Computed values

[GGA-PBEsol] BeZn3S2Se2 (space group Cmm2), -0.5% biaxial strain in the (001) plane: strain energy = 0.306 meV atom⁻¹, mean in-plane stress (negative in compression) = -0.509 GPa
[CHGNet 0.3.0 (machine-learned potential)] PdPtNi2V2 (space group Pmm2), (100)-plane biaxial strain: -1%: strain energy = 1.606 meV atom⁻¹, mean in-plane stress (negative in compression) = -1.881 GPa